Simulation summary

[PBEsol] amorphous Ni45Al30N25 (a-Ni45Al30N25), quenched melt, initial moments set parallel (remark: its elements have begun to separate, so it may depend on the cell's size; a learned potential made the glass): N-to-closest-N separation (typ.) = 2.78 angstrom, typical separation between each N atom and its closest Al atom = 1.88 angstrom, typical separation between each N atom and its closest Ni atom = 1.94 angstrom, Al-to-closest-Al separation (typ.) = 2.72 angstrom, typical separation between each Al atom and its closest Ni atom = 2.40 angstrom, Ni-to-closest-Ni separation (typ.) = 2.39 angstrom
[PBEsol] amorphous Ru36Al54N10, melt-quenched (remark: a learned potential made the glass): N-to-closest-N separation (typ.) = 2.81 angstrom, typical separation between each N atom and its closest Ru atom = 2.35 angstrom, typical separation between each N atom and its closest Al atom = 1.88 angstrom, Ru-to-closest-Ru separation (typ.) = 2.76 angstrom, typical separation between each Ru atom and its closest Al atom = 2.45 angstrom, Al-to-closest-Al separation (typ.) = 2.66 angstrom